Calculated properties

We ran PBEsol on NaCsPo (P4/nmm) and found that its effective mass of electrons is 0.17 m_e.

We ran r2SCAN+D3(BJ) on BiSbSSe2 (Pm) and found that its effective mass of electrons is 0.20 m_e.

We ran r²SCAN on Mg4CaSrO6 (C2/m) and found that its effective mass of electrons is 0.43 m_e.

When PbSrSe2 (P4/mmm) is calculated with LDA, the effective mass of electrons is 0.14 m_e.

We ran OFR2 on Rb2CaCl2I2 (I4/mmm) and found that its effective mass of electrons is 0.36 m_e.

When GaAgSeSO8 (Cm) is calculated with r²SCAN, the effective mass of electrons is 0.49 m_e.

When Ga4AlIn3As6Sb2 (Cm) is calculated with HSE06, the effective mass of electrons is 0.05 m_e.

We ran MN12-SX on Zn3SiGe2P6 (C2) and found that its effective mass of electrons is 0.20 m_e.

When ordered In0.5Ga1.5S3 (P1) is calculated with PBEsol, the effective mass of electrons is 0.22 m_e.

When CdGeTeO6 (P312) is calculated with PBEsol, the effective mass of electrons is 0.25 m_e.

When a two-dimensional structure of Mo2WSSe5 (Cm) (1 monolayer) is calculated with r2SCAN+D3(BJ), the effective mass of electrons is 0.47 m_e.

We ran LDA on CaSb2F12 (C2) and found that its effective mass of electrons is 0.83 m_e.

We ran PBEsol on AuInTe2 (P21) (remark: doubtful: the gap is so narrow that the bands may be inverted) and found that its effective mass of electrons is 0.26 m_e.

When KIn2ClBr2 (I4/mmm) is calculated with r²SCAN, the effective mass of electrons is 0.33 m_e.

When Bi3ScO6 (R-3) is calculated with PBEsol, the effective mass of electrons is 1.24 m_e.

We ran HSE06+D3(BJ) on SbBO3 (P-1) and found that its effective mass of electrons is 1.22 m_e.

We ran r²SCAN on Sn2BaO3 (Imma) and found that its effective mass of electrons is 0.27 m_e.

When CsRbAu2S4 (P4/m) is calculated with LDA, the effective mass of electrons is 0.53 m_e.

We ran LDA on NaBH3 (P-1) and found that its effective mass of electrons is 0.68 m_e.

We ran PBEsol on Na2HOBr (P21/m) and found that its effective mass of electrons is 0.35 m_e.

We ran rVV10 on TaNbI6Br2 (C2) (remark: doubtful: the gap is so narrow that the bands may be inverted) and found that its effective mass of electrons is 1.20 m_e.

We ran mBEEF on HgGaTeI (P3m1) and found that its effective mass of electrons is 0.14 m_e.

When AsNbO4 (P-1) is calculated with rVV10, the effective mass of electrons is 2.60 m_e.

When a two-dimensional structure of AlCdCl4 (P-1) (2-layer slab) is calculated with HSE06+D3, the effective mass of electrons is 0.83 m_e.